Calculated properties

compound	space group	case	functional	remark	result
In2Al3Sb5	I-4m2	-	r²SCAN+rVV10	-	calculated largest energy gap near the Fermi level 1.181 eV; calculated HOMO-LUMO gap 1.181 eV
GaAl2P3	Pm	Se substituting for P (site 4 of 6), 1 in 12	MACE-MPA-0 (machine-learned potential)	-	energy of substitution 0.1 eV
1T-VS2	P-3m1	-	r²SCAN+D3(BJ)	-	N(E) within ~0.4 eV of EF 0.547 states/eV per atom; spin polarisation of the electronic states near the Fermi level 68.36 %; maximum atom-resolved spin moment 1.086 μ_B
Ta2VO6	P42/mnm	Ag substituting for Ta, 1 in 8	mBEEF	not the ground state; doubtful: it includes the strain energy of another functional's geometry	energy of substitution 5.9 eV